Compound  Space group  Method  Result
Nb5VRh2  P-4m2  r2SCAN  Im ε_inter at ħω = 0.5 eV 110; Im ε_inter at ħω = 0.75 eV 85; Im ε_inter at ħω = 1 eV 61; Im ε_inter at ħω = 1.25 eV 56; Im ε_inter at ħω = 1.5 eV 54; Im ε_inter at ħω = 2 eV 39
Ru4CuGa5  P4/mmm  r2SCAN  V_zz(Cu) -4.14 ×10²¹ V/m²; copper electric field gradient (EFG) asymmetry parameter 0.00; Cu quadrupolar coupling constant C_Q (absolute value) 22.0 MHz; maximum copper nuclear quadrupole resonance (NQR) frequency 11.0 MHz
TlCuThTe3  Cmcm  HSE06  calculated electronic band gap 1.59 eV
WMo3Te2Se2S4  P3m1  r2SCAN+rVV10  intensity reflection coefficient at 450 nm 44 %; intensity reflection coefficient at 550 nm 42 %; intensity reflection coefficient at 633 nm 40 %; intensity reflection coefficient at 650 nm 40 %
Cu2(NO3)4·5H2O  C2/c  r2SCAN+U+rVV10  magnetic moment 0.00 μ_B/atom
YNi4ZnAl2  R-3m  r2SCAN  atomic volume 14.2 Å³/atom
Cs12NbIn6As9  P-1  r2SCAN+rVV10  cesium 5p occupation number per atom 5.9; mean energy of the filled cesium 5p states measured from the valence band edge -9.91 eV; niobium 4d occupation number per atom 4.2; mean energy of the filled niobium 4d states measured from the valence band edge -2.55 eV; indium 5s occupation number per atom 1.3; mean energy of the filled indium 5s states measured from the valence band edge -4.80 eV
W6PCl17  C2  r2SCAN+U+rVV10  Bader volume averaged over W sites 13.6 Å³; Bader volume averaged over P sites 19.3 Å³; Bader volume averaged over Cl sites 27.3 Å³
SrCuF5  C2/c  r2SCAN  ΔE_hull 12 meV per atom; E_coh per atom 4.20 eV per atom; density 3.83 g cm⁻³
BaV(BO3)2  R-3  r2SCAN+U  magnetic moment 0.10 μ_B/atom
Sr3Zn4Ga4  Immm  r2SCAN  intensity reflection coefficient at 450 nm 44 %; intensity reflection coefficient at 550 nm 53 %; intensity reflection coefficient at 633 nm 58 %; intensity reflection coefficient at 650 nm 58 %
BaMoF7  P21/c  r2SCAN+U  ΔE_hull 81 meV per atom; density 4.42 g cm⁻³
HfPtGa  P-62c  r2SCAN  Fermi-level density of states g(E_F) in the presence of SOC 0.26 per eV per atom
Hf6RhZn5  Immm  r2SCAN  Bader volume averaged over Hf sites 15.9 Å³; Bader volume averaged over Rh sites 23.7 Å³; Bader volume averaged over Zn sites 18.4 Å³
Eu(ClO4)3  P63/m  r2SCAN  average electron effective mass 17.00 mₑ
Al2O3  C2/c  r2SCAN  average electron effective mass 0.45 mₑ